| compound | system | theory | remark | result |
|---|---|---|---|---|
| bare, unpassivated (110) GaAs | N atom (bonded to 3 H, and to Ga of the surface) of intact adsorbed NH3, 0.74 nm⁻² coverage | r²SCAN+rVV10 | - | interatomic distance between bonded N and H atoms 1.02 Å; N–Ga(surf) bond length 2.10 Å; height above the topmost non-hydrogen atom of the adsorbate-free surface 1.2 Å |
| pristine (0001) facet of β-phase Si3N4 | N atom (bonded to H, C and Si, and to Si of the surface; donating an H bond to N; N-C 1.56 Å, N-Si 1.93 Å, N-surface Si 1.86 Å) of intact adsorbed SiH2(NHtBu)2, 0.67 nm⁻² coverage | r²SCAN+rVV10 | the surface is metastable, as it has a lower form; partly dissociated, with a bond stretched by over 18%; at best metastable, as a reacted form is lower | interatomic distance between bonded N and H atoms 1.04 Å; H-to-acceptor separation in the H bond donated to nitrogen 2.08 Å; height above the topmost non-hydrogen atom of the adsorbate-free surface 1.2 Å |